Relaxed structures from a DFT study of interstitial H near the interface of amorphous HfO2 on amorphous Al2O3

They can include metastable forms and reference structures, such as a clean host or a free molecule. Learned potentials proposed many of the starting structures, and made any amorphous part.

A periodic cell (Al52HHf40O158, charge -1), relaxed in r2SCAN:
251
Lattice="11 0 0 0 11 0 0 0 23.3476" pbc="T T T"
Al 7.768 5.741 0.015
Al 3.287 7.182 0.043
O 0.736 4.531 0.176
Hf 0.034 6.57 0.26
Hf 1.177 9.528 0.329
Hf 4.705 2.289 0.436
O 2.41 0.194 0.523
O 9.641 3.111 0.548
O 3.734 5.48 0.568
O 7.084 7.261 0.652
Hf 8.164 1.845 0.792
Hf 4.508 9.999 0.99
Hf 8.044 8.953 1.088
O 1.714 7.637 1.2
O 10.011 8.224 1.159
O 4.411 7.846 1.344
O 8.581 10.982 1.451
O 7.481 4.988 1.622
O 0.983 1.957 1.69
Hf 5.37 5.83 1.842
O 6.301 9.829 1.832
O 5.069 3.758 1.946
O 4.408 1.136 2.004
O 10.183 5.649 2.039
Hf 0.069 3.788 2.167
O 0.834 9.918 2.331
O 7.057 1.77 2.594
O 3.398 9.939 2.658
Hf 2.348 0.745 2.752
O 1.646 4.435 3.055
Hf 2.89 7.996 3.085
Hf 10.655 8.384 3.134
O 8.447 9.059 3.17
O 3.907 6.285 3.323
Hf 8.444 5.275 3.365
Hf 7.386 10.912 3.379
O 6.587 6.469 3.506
O 9.551 3.49 3.556
Hf 5.306 2.638 3.652
O 1.157 7.227 3.731
O 3.496 1.841 4.128
O 9.43 6.991 4.172
O 7.088 3.958 4.348
O 1.278 0.872 4.444
O 8.987 0.566 4.473
O 4.529 4.234 4.599
Hf 2.636 5.148 4.608
Hf 7.48 7.941 4.728
O 6.367 9.752 4.726
O 3.237 8.509 4.969
O 10.776 9.181 4.976
O 6.475 1.536 5.12
Hf 8.407 2.508 5.058
Hf 10.788 0.124 5.486
O 1.924 3.509 5.561
Hf 5.744 5.556 5.624
O 7.783 6.031 5.707
O 5.792 7.585 5.886
O 1.373 6.057 6.042
Hf 10.589 7.193 6.05
Hf 4.664 9.282 6.02
O 4.195 0.259 6.06
Hf 2.656 1.632 6.103
O 10.097 5.093 6.095
O 10.308 2.092 6.173
O 8.598 8.608 6.212
O 3.85 5.845 6.48
O 1.443 0.03 6.821
O 8.131 3.191 6.905
O 4.372 2.818 6.961
Hf 0.669 4.141 7.009
Hf 5.676 1.239 7.168
O 0.96 8.224 7.297
O 9.935 10.633 7.411
O 7.763 0.835 7.457
O 6.324 5.029 7.505
Hf 8.469 5.127 7.464
Hf 7.951 9.844 7.557
Hf 2.592 6.965 7.657
O 5.909 10.13 7.664
O 1.632 2.442 7.831
O 9.652 6.931 7.824
O 3.726 8.713 7.834
Hf 9.454 1.802 8.079
O 10.11 3.813 8.397
O 1.52 5.35 8.398
Hf 0.687 9.946 8.363
O 3.887 0.807 8.639
Hf 4.913 4.048 8.582
O 6.031 2.365 8.879
O 4.152 5.918 9.275
O 8.434 9.227 9.326
O 0.035 0.834 9.363
Hf 4.309 9.949 9.411
O 8.427 5.496 9.511
Hf 2.244 1.681 9.619
O 3.232 3.53 9.664
O 2.159 10.36 9.742
Hf 9.485 7.333 9.841
O 2.265 7.331 9.901
O 0.035 8.694 9.908
O 8.885 2.195 9.97
O 5.816 8.477 9.967
Hf 2.226 5.249 10.282
O 5.9 10.975 10.364
Hf 9.65 4.053 10.499
O 0.852 3.783 10.559
O 5.686 4.007 10.713
Hf 5.638 1.917 10.848
Hf 4.577 7.156 10.841
O 10.591 6.05 10.987
Hf 7.285 9.627 11.016
O 3.76 1.517 11.243
O 3.677 8.973 11.223
Hf 10.245 0.84 11.293
Hf 1.562 8.889 11.36
O 8.44 7.897 11.461
O 1.336 1.452 11.595
O 8.309 0.263 11.725
Al 6.607 4.787 11.948
O 6.205 6.524 11.946
O 8.337 4.459 11.989
O 3.237 5.97 11.975
O 10.215 2.7 12.082
O 0.03 10.111 12.094
Al 0.916 3.183 12.245
O 6.52 2.022 12.648
Al 2.791 1.211 12.74
Al 10.772 6.267 12.763
O 1.144 7.444 12.816
Al 7.527 7.363 12.921
O 6.845 9.137 12.913
O 0.663 4.771 13.121
O 2.16 10.46 13.222
Al 8.156 1.295 13.308
O 2.278 2.907 13.389
O 9.085 6.35 13.539
O 4.289 0.624 13.641
Al 2.785 6.595 13.625
O 9.87 0.723 13.653
O 6.612 4.554 13.695
Al 0.377 10.662 13.88
Al 8.388 4.532 13.954
O 3.544 8.202 13.998
Al 5.674 1.53 14.173
O 8.672 2.793 14.242
Al 3.607 10.019 14.283
O 4.405 5.886 14.381
O 7.059 0.43 14.498
O 6.796 7.449 14.646
Al 6.842 9.645 14.632
Al 1.567 4.077 14.725
O 0.886 1.194 14.9
Al 10.245 2.105 14.91
Al 5.454 4.644 15.036
Al 4.914 7.52 15.003
O 2.011 5.824 15.087
O 10.854 9.616 15.204
O 5.271 2.83 15.284
O 5.184 9.492 15.29
O 10.892 3.76 15.378
O 8.254 9.171 15.608
O 8.547 5.123 15.795
H 6.495 5.604 15.772
O 3.071 10.832 15.788
Al 8.221 7.298 15.859
Al 2.179 1.353 16.086
O 2.461 3.196 16.056
O 9.975 7.068 16.245
O 9.639 1.188 16.299
Al 9.314 10.406 16.346
Al 10.264 5.123 16.498
Al 0.056 8.437 16.504
O 4.291 7.256 16.663
Al 2.327 6.263 16.839
Al 4.314 10.413 17.04
Al 5.464 2.577 17.144
Al 7.307 4.763 17.125
O 7.286 2.882 17.238
O 5.487 4.444 17.169
O 1.629 7.926 17.163
O 5.224 0.874 17.324
O 0.78 5.487 17.349
O 7.27 7.144 17.418
Al 8.479 1.66 17.511
O 10.33 9.684 17.625
O 7.975 10.973 17.586
O 2.359 1.529 17.81
Al 5.546 7.632 17.826
Al 2.5 3.381 17.869
O 9.773 4.359 18.047
O 5.473 9.374 17.994
O 3.103 5.227 18.082
O 2.926 10.093 18.234
O 4.174 3.094 18.678
Al 4.754 4.934 18.671
Al 2.088 8.669 18.699
Al 6.842 10.256 18.685
O 7.609 5.125 18.9
Al 0.185 4.99 19.035
O 9.09 2.027 19.099
O 1.193 3.52 19.072
O 5.309 6.592 19.211
Al 7.941 6.938 19.228
Al 10.633 10.355 19.233
Al 2.608 0.506 19.316
Al 8.793 3.847 19.489
O 9.636 6.979 19.544
O 7.55 8.829 19.47
O 0.766 0.618 19.601
O 0.65 8.988 19.688
O 1.032 6.243 20.018
O 3.02 7.906 19.96
O 6.663 0.42 20.089
Al 0.908 2.274 20.276
O 5.304 4.462 20.378
O 9.369 10.743 20.373
Al 8.216 1.302 20.498
O 2.631 1.889 20.5
Al 3.848 3.142 20.481
Al 10.942 7.57 20.473
O 10.2 4.188 20.586
O 3.768 10.62 20.555
O 7.75 3.063 20.772
Al 2.623 6.302 20.791
Al 5.695 6.117 21.048
O 7.252 6.958 21.01
O 2.927 4.534 21.176
Al 7.233 8.704 21.196
Al 3.961 8.875 21.156
Al 5.266 0.294 21.266
O 5.029 2.238 21.469
Al 6.348 3.515 21.641
O 5.649 9.355 21.559
O 4.291 6.985 21.75
O 0.424 2.423 21.986
Al 9.505 10.639 22.119
O 0.052 8.107 22.188
O 8.475 1.055 22.278
Al 10.34 3.89 22.373
O 8.352 9.317 22.436
O 6.366 5.115 22.477
O 1.919 6.376 22.461
O 9.427 5.569 22.75
O 3.099 8.984 22.798
Al 2.488 4.593 22.947
O 0.043 10.945 22.875
O 5.199 0.386 23.05
Al 1.365 1.593 23.296
O 6.627 2.744 23.29
O 2.83 2.835 23.28

A periodic cell (Al52HHf40O158, charge -1), relaxed in r2SCAN:
251
Lattice="11 0 0 0 11 0 0 0 23.3476" pbc="T T T"
O 0.802 4.512 0.131
Hf 0.123 6.55 0.177
Hf 1.23 9.479 0.337
Hf 4.729 2.371 0.472
O 9.73 3.075 0.504
O 3.796 5.442 0.498
O 2.462 0.159 0.554
O 7.146 7.309 0.613
Hf 8.219 1.852 0.809
Hf 4.571 9.975 0.888
O 1.786 7.556 1.129
O 10.121 8.238 1.149
Hf 8.136 8.963 1.111
O 4.458 7.818 1.271
O 8.648 0 1.493
O 7.568 5.033 1.484
O 1.033 1.921 1.697
Hf 5.421 5.866 1.79
O 6.36 9.856 1.768
O 4.434 1.256 2.046
O 5.153 3.817 1.972
O 10.289 5.688 2.009
Hf 0.136 3.776 2.126
O 1.007 9.748 2.384
O 7.112 1.784 2.637
O 3.558 9.953 2.601
Hf 2.411 0.71 2.762
O 1.714 4.372 3.031
Hf 2.959 8.017 3
Hf 10.753 8.191 3.129
Hf 8.463 5.259 3.232
O 8.467 9.024 3.175
O 3.973 6.307 3.307
Hf 7.407 10.895 3.36
O 9.582 3.483 3.482
O 6.662 6.467 3.451
Hf 5.298 2.656 3.668
O 1.302 7.079 3.684
O 3.489 1.837 4.162
O 9.432 6.922 4.185
O 7.138 4.006 4.316
O 1.272 0.834 4.432
O 8.973 0.557 4.494
O 4.509 4.242 4.621
Hf 2.594 5.222 4.579
Hf 7.466 7.929 4.721
O 6.38 9.769 4.731
O 3.209 8.605 4.885
O 10.809 9.102 4.93
Hf 8.41 2.528 5.022
O 6.449 1.601 5.166
Hf 10.777 0.06 5.455
O 1.909 3.548 5.57
Hf 5.697 5.569 5.645
O 7.711 6.106 5.832
O 5.724 7.6 5.8
Hf 4.618 9.293 6.001
O 4.168 0.277 6.085
Hf 2.611 1.644 6.094
O 10.014 5.077 6.135
O 1.279 6.062 6.051
Hf 10.463 7.175 6.112
O 10.291 2.08 6.166
O 8.599 8.611 6.208
O 3.782 5.923 6.431
O 1.403 0.012 6.827
O 8.089 3.165 6.892
O 4.314 2.814 7.023
Hf 0.613 4.13 6.997
Hf 5.643 1.246 7.183
O 0.873 8.206 7.321
O 9.889 10.616 7.381
O 7.716 0.817 7.526
O 6.226 4.981 7.52
Hf 8.383 5.096 7.496
Hf 7.908 9.832 7.57
Hf 2.507 6.954 7.652
O 5.867 10.112 7.678
O 1.571 2.425 7.833
O 3.67 8.694 7.81
O 9.552 6.912 7.884
Hf 9.421 1.799 8.064
O 10.042 3.807 8.421
O 1.491 5.314 8.395
Hf 0.618 9.936 8.362
O 3.839 0.775 8.664
Hf 4.854 4.011 8.652
O 5.979 2.341 8.947
O 4.1 5.885 9.309
O 10.958 0.803 9.361
O 8.363 9.247 9.368
Hf 4.25 9.909 9.405
Hf 2.188 1.641 9.604
O 8.328 5.465 9.552
O 3.145 3.502 9.704
O 2.098 10.328 9.741
O 2.187 7.301 9.91
Hf 9.396 7.329 9.879
O 10.957 8.674 9.912
O 8.837 2.177 9.983
O 5.769 8.432 10.002
Hf 2.148 5.229 10.297
O 5.805 10.925 10.423
Hf 9.536 4.049 10.527
O 0.726 3.803 10.553
O 5.588 3.969 10.821
Hf 5.573 1.873 10.899
Hf 4.521 7.114 10.874
O 10.476 6.052 11.023
Hf 7.206 9.595 11.061
O 3.616 8.932 11.22
Hf 10.139 0.837 11.282
O 3.689 1.475 11.25
Hf 1.497 8.875 11.347
O 8.334 7.862 11.5
O 1.241 1.44 11.563
O 8.178 0.283 11.751
O 3.171 5.95 12.007
O 6.113 6.475 12.038
O 10.121 2.674 12.123
O 8.216 4.428 12.083
Al 6.476 4.726 12.108
O 10.93 10.098 12.076
Al 0.823 3.17 12.21
Al 2.691 1.206 12.722
O 6.413 2.076 12.731
Al 10.71 6.273 12.784
O 1.079 7.449 12.816
Al 7.45 7.32 12.985
O 6.792 9.089 12.995
O 0.573 4.758 13.091
O 2.101 10.419 13.155
Al 8.061 1.303 13.339
O 2.206 2.916 13.312
O 9.034 6.353 13.598
Al 2.719 6.591 13.649
O 4.181 0.657 13.689
O 9.747 0.671 13.677
Al 0.286 10.609 13.835
O 6.553 4.596 13.91
Al 8.345 4.518 14.012
O 3.511 8.187 14.002
Al 5.569 1.552 14.238
Al 3.534 9.992 14.234
O 8.588 2.773 14.304
O 6.962 0.457 14.545
O 4.364 5.896 14.451
Al 1.487 4.077 14.656
O 6.745 7.304 14.746
Al 6.819 9.683 14.674
O 0.813 1.112 14.816
Al 10.185 2.07 14.889
Al 4.882 7.538 15.023
O 1.917 5.814 15.056
Al 5.324 4.648 15.182
O 10.848 9.557 15.186
O 10.791 3.771 15.322
O 5.155 9.483 15.292
O 5.174 2.844 15.403
O 8.251 9.149 15.576
O 8.441 5.178 15.822
Al 8.267 7.251 15.849
O 2.996 10.702 15.766
O 2.256 3.006 15.893
Al 2.107 1.216 16.016
O 10.052 7.015 16.216
O 9.628 1.167 16.314
Al 9.343 10.358 16.341
Al 10.328 5.152 16.449
Al 0.135 8.394 16.496
H 3.353 4.725 16.727
O 4.378 7.274 16.717
O 5.838 4.91 16.945
Al 2.473 6.144 16.94
Al 4.333 10.324 16.976
Al 5.471 2.476 17.166
O 1.679 7.833 17.174
O 5.235 0.797 17.279
Al 7.617 4.681 17.342
O 0.881 5.356 17.344
O 7.242 2.854 17.355
O 7.429 7.181 17.445
Al 8.473 1.608 17.544
Al 2.527 3.3 17.637
O 10.398 9.671 17.604
O 8.014 10.917 17.622
O 2.503 1.471 17.713
Al 5.712 7.671 17.792
O 9.7 4.388 17.974
O 5.555 9.386 17.962
O 2.987 10.029 18.197
O 4.311 3.287 18.38
Al 4.896 5.122 18.556
O 3.239 5.743 18.736
Al 2.147 8.614 18.695
Al 6.877 10.237 18.746
O 1.289 3.47 18.941
Al 0.251 4.919 19.003
O 9.118 2.032 19.1
O 7.685 5.101 19.079
Al 2.728 0.461 19.243
O 5.67 6.697 19.238
Al 10.723 10.353 19.217
Al 7.899 6.965 19.317
O 0.889 0.608 19.557
Al 8.873 3.819 19.573
O 9.592 7.072 19.584
O 7.496 8.825 19.603
O 0.697 8.973 19.659
O 0.976 6.224 19.971
O 3.041 7.965 20.02
O 6.726 0.44 20.108
Al 1.082 2.265 20.224
O 2.822 1.923 20.295
Al 3.985 3.221 20.339
O 5.378 4.486 20.263
O 9.471 10.764 20.372
Al 8.297 1.28 20.533
O 10.339 4.139 20.526
Al 2.684 6.196 20.48
Al 10.96 7.578 20.456
O 3.871 10.615 20.512
O 7.883 3.053 20.866
O 2.977 4.467 21.119
Al 5.766 6.111 21.052
O 7.354 6.944 21.222
Al 4.025 8.872 21.168
Al 5.303 0.357 21.277
Al 7.247 8.703 21.335
O 5.115 2.274 21.364
Al 6.418 3.491 21.637
O 4.425 7.026 21.73
O 5.685 9.413 21.723
O 0.546 2.389 21.924
Al 9.604 10.631 22.123
O 0.109 8.127 22.17
O 8.543 1.021 22.307
Al 10.431 3.854 22.34
O 1.994 6.337 22.322
O 6.364 5.071 22.455
O 8.452 9.33 22.465
O 9.503 5.538 22.678
O 3.125 8.979 22.779
Al 2.542 4.581 22.854
O 0.125 10.954 22.906
O 5.157 0.485 23.048
Al 7.806 5.837 23.18
Al 1.41 1.55 23.304
O 6.672 2.71 23.287
O 2.859 2.811 23.253
Al 3.342 7.133 23.276

A periodic cell (Al52HHf40O158, charge -1), relaxed in r2SCAN:
251
Lattice="11 0 0 0 11 0 0 0 23.3476" pbc="T T T"
Al 3.324 7.156 0.01
O 0.759 4.52 0.163
Hf 0.054 6.557 0.258
Hf 1.203 9.503 0.329
O 2.428 0.174 0.523
Hf 4.695 2.305 0.452
O 9.67 3.086 0.523
O 3.767 5.449 0.528
O 7.095 7.25 0.659
Hf 8.164 1.85 0.806
Hf 4.516 9.991 0.965
Hf 8.051 8.94 1.087
O 1.739 7.609 1.182
O 10.025 8.211 1.154
O 4.424 7.823 1.328
O 8.588 10.983 1.475
O 7.487 4.968 1.585
O 0.997 1.939 1.686
O 6.307 9.824 1.812
Hf 5.37 5.829 1.853
O 4.405 1.152 2.017
O 5.069 3.763 1.972
O 10.201 5.637 2.026
Hf 0.083 3.771 2.162
O 0.864 9.871 2.338
O 7.055 1.762 2.616
O 3.423 9.928 2.637
Hf 2.358 0.729 2.756
O 1.65 4.413 3.066
Hf 2.891 7.989 3.069
Hf 10.657 8.351 3.137
O 8.446 9.034 3.168
Hf 8.439 5.255 3.33
O 3.904 6.275 3.32
Hf 7.39 10.895 3.374
O 9.549 3.469 3.53
O 6.602 6.452 3.495
Hf 5.299 2.63 3.672
O 1.166 7.196 3.722
O 3.486 1.835 4.142
O 9.42 6.957 4.172
O 7.096 3.959 4.343
O 1.27 0.858 4.439
O 8.973 0.553 4.486
O 4.522 4.228 4.627
Hf 2.624 5.148 4.621
Hf 7.468 7.922 4.731
O 6.366 9.741 4.725
O 3.223 8.529 4.947
O 10.771 9.161 4.969
Hf 8.397 2.504 5.059
O 6.464 1.547 5.154
Hf 10.78 0.106 5.48
O 1.917 3.507 5.58
Hf 5.725 5.545 5.666
O 7.755 6.036 5.755
O 5.767 7.577 5.869
Hf 4.646 9.278 6.02
O 4.192 0.259 6.065
Hf 2.647 1.623 6.113
O 10.07 5.063 6.101
O 1.345 6.041 6.057
Hf 10.56 7.169 6.054
O 10.292 2.076 6.179
O 8.596 8.589 6.211
O 3.824 5.867 6.482
O 1.431 0.015 6.819
O 8.106 3.168 6.911
O 4.354 2.813 7.006
Hf 0.648 4.128 7.023
Hf 5.66 1.231 7.204
O 0.934 8.208 7.302
O 9.917 10.618 7.402
O 7.742 0.819 7.52
O 6.29 5.006 7.542
Hf 8.443 5.102 7.481
Hf 7.932 9.823 7.557
Hf 2.562 6.953 7.679
O 5.892 10.109 7.662
O 1.599 2.421 7.831
O 9.641 6.898 7.827
O 3.703 8.7 7.834
Hf 9.447 1.779 8.083
O 10.074 3.797 8.411
O 1.514 5.326 8.417
Hf 0.667 9.938 8.361
O 3.861 0.781 8.633
Hf 4.887 4.022 8.646
O 6.014 2.352 8.936
O 4.129 5.896 9.321
O 8.403 9.168 9.311
O 0.007 0.803 9.372
Hf 4.285 9.925 9.421
O 8.406 5.487 9.532
Hf 2.214 1.673 9.62
O 3.188 3.519 9.689
O 2.14 10.335 9.746
Hf 9.491 7.313 9.826
O 2.236 7.313 9.924
O 0.02 8.679 9.902
O 8.894 2.159 9.997
O 5.794 8.45 9.972
Hf 2.172 5.241 10.321
O 5.88 10.947 10.354
O 0.828 3.712 10.517
Hf 9.592 4.029 10.52
O 5.581 3.954 10.803
Hf 5.628 1.871 10.899
O 10.627 5.988 10.929
Hf 4.581 7.129 10.879
Hf 7.254 9.597 11.026
O 3.741 1.462 11.231
Hf 10.197 0.853 11.312
O 3.659 8.949 11.252
Hf 1.539 8.896 11.353
O 8.511 7.913 11.483
O 1.312 1.416 11.585
O 8.248 0.265 11.74
O 6.232 6.463 11.944
O 8.203 4.31 11.986
O 3.26 5.968 12.033
O 10.219 2.718 12.135
Al 6.505 4.712 12.055
O 10.986 10.109 12.09
Al 0.937 3.142 12.208
Al 2.769 1.179 12.726
O 6.454 2.025 12.734
Al 10.811 6.197 12.704
O 1.112 7.43 12.782
Al 7.617 7.269 12.862
O 6.73 9.104 12.858
O 0.811 4.768 13.026
O 2.119 10.45 13.219
Al 8.089 1.24 13.348
O 2.283 2.855 13.373
O 9.184 6.124 13.421
Al 2.681 6.6 13.63
O 4.25 0.614 13.655
O 9.823 0.716 13.652
O 6.569 4.592 13.848
Al 0.323 10.654 13.875
Al 8.375 4.492 13.974
O 3.358 8.192 14.112
Al 5.643 1.467 14.242
O 8.595 2.747 14.277
Al 3.556 10.009 14.275
O 7.006 0.327 14.512
O 7.185 7.454 14.533
O 4.394 5.916 14.597
Al 6.829 9.467 14.623
Al 1.548 4.077 14.674
O 0.846 1.182 14.895
Al 10.207 2.107 14.882
O 1.937 5.821 15.092
Al 5.415 4.613 15.169
O 10.761 9.648 15.204
O 10.828 3.809 15.272
Al 4.577 7.567 15.293
O 5.114 9.435 15.265
O 5.279 2.759 15.445
O 8.424 5.129 15.778
O 8.157 9.226 15.821
O 3.086 10.834 15.794
Al 8.247 7.351 15.936
Al 2.17 1.341 16.046
O 2.394 3.18 15.994
O 9.99 7.059 16.143
H 5.93 7.347 16.13
O 9.63 1.266 16.333
Al 10.227 5.168 16.402
Al 9.24 10.486 16.43
Al 10.964 8.485 16.502
O 5.812 4.932 16.923
Al 2.248 6.3 16.869
O 3.806 7.396 16.912
Al 4.324 10.286 17.028
Al 5.548 2.364 17.227
O 1.426 7.913 17.226
O 0.706 5.459 17.343
O 5.349 0.666 17.449
Al 7.627 4.857 17.411
O 7.245 2.931 17.464
O 7.52 6.952 17.547
Al 8.541 1.761 17.603
O 8.007 0.095 17.688
Al 5.531 7.517 17.676
O 10.298 9.73 17.652
O 2.463 1.542 17.759
Al 2.497 3.38 17.791
O 9.55 4.447 17.971
O 3.14 5.12 17.959
O 5.511 9.249 17.959
O 2.945 10.073 18.215
O 4.406 3.123 18.438
Al 4.856 4.942 18.483
Al 6.778 10.298 18.629
Al 2.115 8.638 18.662
O 1.114 3.52 18.952
Al 0.135 5.047 19.025
O 5.317 6.565 19.134
O 9.193 2.08 19.183
O 7.602 5.134 19.225
Al 2.656 0.504 19.264
Al 8.014 6.999 19.323
Al 10.677 10.367 19.253
O 7.603 8.903 19.462
O 0.832 0.631 19.568
Al 8.798 3.852 19.631
O 9.724 6.937 19.579
O 0.698 9.012 19.701
O 1.11 6.251 19.964
O 3.044 7.919 19.955
O 6.683 0.422 20.114
Al 0.957 2.299 20.208
O 2.716 1.989 20.306
O 5.31 4.439 20.29
Al 3.947 3.202 20.402
O 9.44 10.771 20.418
Al 8.26 1.264 20.528
Al 0.034 7.581 20.479
O 3.77 10.652 20.547
O 10.254 4.248 20.578
Al 2.688 6.303 20.772
O 7.809 3.01 20.869
Al 5.743 6.108 20.948
O 7.246 7.055 21.031
O 2.951 4.524 21.132
Al 3.974 8.891 21.135
Al 7.234 8.797 21.177
Al 5.271 0.322 21.271
O 5.045 2.251 21.441
Al 6.367 3.501 21.639
O 5.642 9.398 21.577
O 4.33 6.963 21.707
O 0.471 2.42 21.929
O 0.1 8.119 22.197
Al 9.54 10.638 22.162
O 8.474 1.021 22.321
Al 10.378 3.883 22.367
O 6.416 5.116 22.386
O 1.944 6.358 22.432
O 8.372 9.324 22.445
O 9.446 5.563 22.742
O 3.121 8.966 22.783
Al 2.506 4.572 22.904
O 0.078 10.968 22.909
O 5.184 0.415 23.054
O 2.825 2.811 23.249
Al 1.35 1.56 23.289
O 6.618 2.75 23.307
Al 7.774 5.746 23.329
